HSE12s run on NbSe₂IBr [P1̄, No. 2], isolated sheet, 4 layers finished: theoretical smallest direct gap = 1.840 eV
N12-SX run on HfGe3Si2N8 [C2/m], C substituting for N (next to 1 Ge, 1 Hf and 2 Si), 1 in 16 finished: theoretical widest gap near the Fermi level = 1.336 eV, theoretical gap between filled and empty levels = 1.336 eV, net spin moment of the cell = 1 μB, largest spin moment on one atom = 0.388 μB
PET-OMAD-S (machine-learned potential) run on NaCd4As3 [R-3m], (11-20) surface, 4.4 Å film finished: surface energy = 0.5 J/m2
HSE12s+SOC run on Cu₂Nb [P6/mmm, No. 191], (112̄0) facet, 6.4 Å film finished: work function = 4.7 eV
HISS run on La2TaIr3Si4 [P-4m2], W substituting for Ta, 1 in 4 finished: density of states within about 0.4 eV of the Fermi level = 0.447 states/eV per atom
r2SCAN+D3(BJ) run on ScBiTe₃ [R3m, No. 160], isolated sheet, 1 layer finished: energy of formation = -0.3 eV/atom
PET-OMAD-S (machine-learned potential) run on CuIr₂Sc₃ [P4/mmm, No. 123] (remark: without LO-TO splitting) finished: top optical phonon = 299 cm-1
r²SCAN run on AlNaSe₂ [C2/m, No. 12], (0 0 1) facet, 5.6 Å film finished: theoretical band gap = 2.8 eV
r²SCAN run on Zn₂AgPd₈ [C2/m, No. 12], (1 0 0) facet, 13.1 Å film finished: density of states within about 0.2 eV of the Fermi level = 0.737 states/eV per atom
HSE06 run on Zr₆B₃N₂ [C2/m, No. 12] finished: theoretical band gap = 0.0 eV
vdW-DF-cx run on InRuLa [P6̄2m, No. 189] finished: density of states within about 0.2 eV of the Fermi level = 0.725 states/eV per atom
r²SCAN run on Li₂CsSb [Pmmn, No. 59], neutral V_Sb center, 32-atom cell finished: mean outward shift of the defect site's first shell of neighbours = 0.009 Å, largest shift of a host atom = 0.260 Å
HSE06 run on TiHf2S6 [P-31m], sheet, 2 layers finished: ionization energy = 6.7 eV
PBEsol run on Zn₃Au₂Y₃ [Cmcm, No. 63], (0 1 0) facet, 10.3 Å film finished: surface energy = 1.1 J/m2
LDA run on Sc6Te3SeS2 [C2/m], Cl substituting for S, 25% Cl finished: density of states within about 0.4 eV of the Fermi level = 0.488 states/eV per atom
HSE06 run on Cu₄RhSc [F4̄3m, No. 216] finished: density of states within about 0.4 eV of the Fermi level = 0.483 states/eV per atom
PBEsol+DMFT run on CdAlNi₁₂Mn₂ [I4/mmm, No. 139] finished: largest lasting moment of a d shell in the paramagnet = 3.410 μB, largest instantaneous moment of a d shell = 3.604 μB
PBEsol run on TiZr₂HfO₈ [Imm2, No. 44] finished: energy of formation = -3.4 eV/atom
PBEsol run on Rh3In4 [R-3m], neutral In interstitial, 28-atom cell, Rh-rich finished: defect formation energy = 1.6 eV
PET-OMat-S (machine-learned potential) run on Al₅Co₆Ge [Cmmm, No. 65], (0 1 0) facet, 12.0 Å film finished: surface energy = 1.8 J/m2
PBEsol run on CrInSr₃O₆ [R3̄c, No. 167], Cd_In center, 1 in 4 (remark: not the ground state) finished: substitution energy = 0.8 eV
r2SCAN+SOC run on Tl₃Sr [Pm3̄m, No. 221], (1 1 1) facet, 11.3 Å film finished: surface energy = 0.4 J/m2
PET-MAD-S 1.6 (machine-learned potential) run on Be₂BaN₂ [I4/mcm, No. 140], (1 0 1) facet, 4.7 Å film finished: surface energy = 0.9 J/m2
HSEsol run on NbSn2 [I4/mcm], (101) surface, 8.6 Å film finished: work function = 4.4 eV
mBEEF run on Ge₃SiC₄ [Cm, No. 8] (remark: doubtful: it includes the strain energy of another functional's geometry) finished: energy of formation = 0.7 eV/atom
r²SCAN run on Bi₂La₃Se, slab model of the (101̄0) surface, about 12 Å thick (on the ordered crystal's own axes), with As for the outermost Bi finished: density of states within about 0.2 eV of the Fermi level = 0.749 states/eV per atom
r2SCAN+rVV10 run on BiCsO₂ [C2/c, No. 15], Sb_Bi center, 1 in 8 finished: substitution energy = -0.7 eV
r2SCAN+SOC run on NbScGe [I4/mmm, No. 139], (0 0 1) facet, 7.4 Å film finished: surface energy = 1.0 J/m2
r²SCAN run on TiPo [P63/mmc] finished: density of states within about 0.2 eV of the Fermi level = 0.781 states/eV per atom, mean Fermi velocity = 2.029 10⁵ m/s
r2SCAN-L run on ZnPd₂Sc₃ [P4/mmm, No. 123], (1 1 0) facet, 9.3 Å film finished: density of states within about 0.2 eV of the Fermi level = 0.799 states/eV per atom
vdW-DF-cx run on NiAs-type MgTe, Si_Mg center, 6.25% Si finished: theoretical widest gap near the Fermi level = 0.925 eV, theoretical gap between filled and empty levels = 0.925 eV; vs experiment: undoped MgTe (zincblende, F-43m): band gap = 3.4 eV (direct, low temperature)
HSE06 run on SnAg₂S₂Se [Cmc2₁, No. 36], (1 0 0) facet, 6.1 Å film finished: theoretical smallest direct gap = 2.882 eV